Zn3MgSeTe3 in R3m by r²SCAN -> lattice constant a 4.303 Å, lattice constant c 42.06 Å, density 5.038 g/cm³, mean distance to the nearest neighbour 2.592 Å